| Crystal | Method | Re–N internuclear separation for the new bond in the first-listed product [Å] | Mayer bond order (MBO) of the newly formed Re–N bond in the first product | Hirshfeld charge q(Re) in the first product [e] | r(Si–Cl) for the bond formed in the second product [Å] | Mayer's bond order for the new silicon-chlorine bond in the second-listed product | net charge on Si in the second product from Hirshfeld population analysis [e] |
|---|---|---|---|---|---|---|---|
| the gas-phase ligand exchange ReCl5 + SiH3N(CH3)2 → Re(N(CH3)2)Cl4 + SiH3Cl | ωB97X-D3(BJ) | 1.83 | 1.44 | 0.49 | 2.05 | 1.13 | 0.34 |